First-principles data

formula  symmetry  functional  remark  heat of formation [eV/atom]
Ti₃HfCN₃  Amm2  LDA  doubtful: it includes the strain energy of another functional's geometry  -1.85
GaAlNSb  P3m1  PET-OMAD-S (machine-learned potential)  -  -0.14